Computed values

- GeBi2Te4, freestanding sheet, +1% biaxial strain in its plane: DFT (PBE) (remark: doubtful) electron affinity 5.1 eV
- MoSeTe, sheet: vdW-DF (remark: doubtful) electron affinity 3.7 eV
- GaS, sheet, +1.5% biaxial strain in its plane: DFT (PBEsol) electron affinity 4.0 eV
- Cd2ZnCl6, freestanding sheet, +3.6% biaxial strain in its plane: WC electron affinity 4.0 eV
- YI3, sheet, on the lattice of SbI3: DFT (PBE) electron affinity 3.5 eV
- PbAsSe, freestanding sheet: r2SCAN+rVV10 electron affinity 5.0 eV
- Pt3TeSSe4, freestanding sheet, +1.6% uniaxial strain along a shortest lattice vector, other dimensions held: SCAN (remark: doubtful) electron affinity 4.6 eV
- Ba3SnO4, freestanding sheet: DFT (PBE) (remark: doubtful) electron affinity 2.3 eV
- GeS (germanium monosulfide), freestanding sheet, +1.6% uniaxial strain in its plane, at right angles to a shortest lattice vector: HSE06@PBE electron affinity 3.0 eV
- ordered As2S0.5Se2.5, freestanding sheet: DFT (r2SCAN) electron affinity 4.4 eV
- InGaSSe, sheet, +1.2% uniaxial strain in its plane, at right angles to a shortest lattice vector: HSE06@PBE (remark: doubtful) electron affinity 4.5 eV
- Bi2Sc2Se3TeS2, freestanding sheet: DFT (PBEsol) (remark: doubtful) electron affinity 5.0 eV
- Bi2S3 (bismuth sulfide), freestanding sheet, +3% uniaxial strain along a shortest lattice vector: DFT (PBE) electron affinity 5.5 eV
- InCl3, sheet, on the lattice of InBr3: DFT (r2SCAN) electron affinity 4.6 eV
- Bi3SbSe2Te4, sheet, -0.75% biaxial strain in its plane: RPBE (remark: doubtful) electron affinity 4.4 eV
- GeSe, sheet, +1% biaxial strain in its plane: HSEsol electron affinity 3.4 eV
- WTe2, sheet: DFT (PBEsol) electron affinity 3.5 eV
- MoS2 (molybdenum disulfide), freestanding sheet, +0.8% uniaxial strain in its plane, at right angles to a shortest lattice vector: DFT (PBE) electron affinity 4.3 eV
- Sc2SeTe2, freestanding sheet, +1% uniaxial strain in its plane, at right angles to a shortest lattice vector: hybrid DFT (HSE06) electron affinity 4.3 eV
- SnZrTiS6, freestanding sheet: DFT (PBEsol) electron affinity 6.0 eV
- AsSbSeTe2, freestanding sheet, on the lattice of ScSbSeTe2: DFT (r2SCAN) (remark: doubtful) electron affinity 5.1 eV
- ordered InSe0.5S0.5, freestanding sheet: DFT (PBEsol) (remark: doubtful) electron affinity 4.3 eV
- Sc2PCl2I, freestanding sheet, -3% biaxial strain in its plane: DFT (PBEsol) electron affinity 3.9 eV
- ordered GeS0.5Se0.5, freestanding sheet: DFT (PBEsol) electron affinity 3.4 eV
- WMoS4, sheet, +3% biaxial strain in its plane: DFT (PBEsol) electron affinity 4.5 eV
- ordered MoSe0.5S1.5, freestanding sheet, -1.2% uniaxial strain along a shortest lattice vector: DFT (PBE) (remark: doubtful) electron affinity 3.9 eV
- Zn2PBr, freestanding sheet, +1.5% uniaxial strain along a shortest lattice vector: r2SCAN+D3(BJ) (remark: doubtful) electron affinity 3.7 eV
- GeBiSbTe4, sheet, +1% biaxial strain in its plane: DFT (PBE) (remark: doubtful) electron affinity 5.0 eV
- HfS2 (hafnium disulfide), freestanding sheet, +3% biaxial strain in its plane: HSE06@PBE electron affinity 4.5 eV
- V2O5 (vanadium pentoxide), freestanding sheet, +2.4% uniaxial strain along a shortest lattice vector: DFT (PBE) electron affinity 6.8 eV
- WS2 (tungsten disulfide), freestanding sheet: DFT (r2SCAN) electron affinity 4.0 eV
- GeSb2Se2Te2, freestanding sheet, +1.5% uniaxial strain along a shortest lattice vector: DFT (PBEsol) (remark: doubtful) electron affinity 5.1 eV